the aluminum indium gallium oxide AlIn₂GaO₆ (R3) was studied in SevenNet-l3i5 (machine-learned potential), where its formation energy per atom equals -1.95 eV per atom. Within PBE, CrVS4 (Cmmm) is found to have a formation energy per atom of -0.59 eV per atom. InSbSe2Te (R3m) was studied in LDA, where its formation energy per atom equals -0.28 eV per atom. Hf₂VCN₂ (Immm) was studied in PET-MAD-S 1.6 (machine-learned potential), where its formation energy per atom equals -1.44 eV per atom. FePt₂Ni₄ intermetallic (R3̄m) was studied in PBEsol (remark: doubtful: it includes the strain energy of another functional's geometry), where its formation energy per atom equals 0.03 eV per atom. A free-standing 2D crystal of copper lead oxide CuPbO₂ was studied in LDA, where its formation energy per atom equals -0.81 eV per atom. Within PBE, NaLaHfZrO₆ (F4̄3m) is found to have a formation energy per atom of -3.14 eV per atom. LiH2N (I-4) was studied in MACE-MPA-0+D3(BJ) (machine-learned potential), where its formation energy per atom equals -0.66 eV per atom. When it is measured, the formation enthalpy is -179.5 kJ/mol, or -0.4651 eV/atom (single crystal, 298 K). Within MACE-MPA-0 (machine-learned potential), Zr2TiVSi8 (P2) is found to have a formation energy per atom of -0.47 eV per atom. Within rSCAN, La2NiAlO6 (R-3) (remark: doubtful: it includes the strain energy of another functional's geometry) is found to have a formation energy per atom of -3.06 eV per atom. Within PBE, Sc2InGaN4 (Fmmm) is found to have a formation energy per atom of -0.81 eV per atom. Within r2SCAN, CsRbGe2Br6 (Pm) (remark: doubtful: it includes the strain energy of another functional's geometry) is found to have a formation energy per atom of -1.32 eV per atom. HfSi₇C₈ (Pm) was studied in optB86b-vdW (remark: doubtful: it includes the strain energy of another functional's geometry), where its formation energy per atom equals -0.18 eV per atom. the tantalum niobium vanadium oxide TaNb₂VO₁₀ (Amm2) was studied in r2SCAN, where its formation energy per atom equals -2.73 eV per atom. Within PBEsol, the chromium molybdenum boride CrMoB₈ (C2/m) is found to have a formation energy per atom of -0.26 eV per atom. Within PBE, the lead hafnium tin oxide Pb₂HfSnO₆ (P4/mmm) (remark: doubtful: it includes the strain energy of another functional's geometry) is found to have a formation energy per atom of -1.87 eV per atom. Within PBEsol, perovskite KCoF₃ (remark: not the ground state) is found to have a formation energy per atom of -2.16 eV per atom. spinel CoCr₂O₄ (Fd3̄m) was studied in LDA (remark: doubtful: it includes the strain energy of another functional's geometry), where its formation energy per atom equals -1.91 eV per atom. When it is measured, the formation enthalpy is -1438 kJ/mol (298 K). the barium aluminum ruthenium oxide BaAl₂RuO₆ (P2₁/m) was studied in MACE-MPA-0 (machine-learned potential), where its formation energy per atom equals -2.33 eV per atom. Within PET-OMat-S (machine-learned potential), Ge₂BiGaTe₅ (P3m1) (remark: doubtful: it includes the strain energy of another functional's geometry) is found to have a formation energy per atom of -0.14 eV per atom. the mercury beryllium sulfide HgBe₃S₄ (Cm) was studied in SevenNet-0 (machine-learned potential), where its formation energy per atom equals -0.69 eV per atom. Within PET-OMat-S (machine-learned potential), Ti₂CuAl₂ intermetallic (R3m) is found to have a formation energy per atom of -0.07 eV per atom. Within PBEsol, the molybdenum phosphide MoP (F4̄3m) is found to have a formation energy per atom of 0.28 eV per atom. Within PBE, the gadolinium scandium oxide GdScO₃ (P3m1) is found to have a formation energy per atom of -3.40 eV per atom.